Simulation summary

Within DFT (r2SCAN), CsZr21Bi14N14 (space group R-3) is found to have a theoretical density of 7.49 g cm⁻³, an energy above the lowest-energy combination of other phases of 72 meV atom⁻¹, a cohesion energy of 5.57 eV/atom and an electronic density of states at the Fermi level N(EF) of 0.30 per eV per atom.
Li2Al2VO5 (space group P-1) was studied in DFT (r2SCAN), where its theoretical minimum vertical gap between the valence and conduction bands equals 2.80 eV.